DFT-LDA run on Au2GaBSe4 (space group Ama2) (remark: doubtful: it includes the strain energy of another functional's geometry) finished: ΔH_f = -0.04 eV/atom
DFT (PBEsol) run on LaNiRuSn2 (space group P4/nmm, No. 129) finished: ΔH_f = -0.52 eV/atom
r2SCAN meta-GGA run on TlAlPAs (space group I4_1md, No. 109) finished: ΔH_f = 0.01 eV/atom
PET-OMat-S (machine-learned potential) run on LaRu2Zn2C (space group P4/mmm, No. 123) finished: ΔH_f = -0.30 eV/atom
optB86b-vdW run on U2Fe3Al (space group P6_3/mmc, No. 194) (remark: doubtful: it includes the strain energy of another functional's geometry) finished: ΔH_f = -0.22 eV/atom
DFT-LDA run on Fe2Al3Ga (space group Fd-3m, No. 227) (remark: doubtful: it includes the strain energy of another functional's geometry) finished: ΔH_f = -0.36 eV/atom
r2SCAN meta-GGA run on Y5Lu3Sb8 (space group R-3m) finished: ΔH_f = -1.34 eV/atom
SCAN+rVV10 run on Li2HgSiSe4 (space group Ama2, No. 40) (remark: doubtful: it includes the strain energy of another functional's geometry) finished: ΔH_f = -0.80 eV/atom